First-principles data

hexagonal CuNaSe [P6<sub>3</sub>/mmc] by OFR2 (remark: doubtful: the gap is so narrow that the bands may be inverted) → electron band mass 0.06 m_e
HfZrPtS6 [P3m1] by HSE06+D3(BJ) → electron band mass 0.59 m_e
rhombohedral Be<sub>3</sub>Hg<sub>2</sub>S<sub>5</sub> [R3m] by r2SCAN+D4 → electron band mass 0.23 m_e
PbCdSSe [P63mc] by DFT-LDA (remark: doubtful) → electron band mass 0.53 m_e
tetragonal Zn<sub>2</sub>MgSe<sub>3</sub> [P-4m2] by r2SCAN+D3(BJ) → electron band mass 0.16 m_e
orthorhombic CaSr<sub>5</sub>GeO<sub>8</sub> [Immm] by r2SCAN meta-GGA → electron band mass 0.40 m_e
cubic InLuRbFrI<sub>6</sub> [F-43m] by LDA (VWN) → electron band mass 0.32 m_e
rhombohedral RhAgNa<sub>2</sub>Cl<sub>6</sub> [R3] by mBEEF (remark: doubtful) → electron band mass 4.96 m_e
rhombohedral AuSbF<sub>6</sub> [R-3] by BLYP → electron band mass 0.65 m_e
rhombohedral CsBa<sub>2</sub>NaCl<sub>6</sub> [R3] by DFT (PBEsol) → electron band mass 0.45 m_e
CsRbK2CdAs2 [R3m] by DFT (PBEsol) → electron band mass 0.26 m_e
tetragonal PbHfSi<sub>2</sub>O<sub>8</sub> [I-4m2] by SG4 → electron band mass 0.35 m_e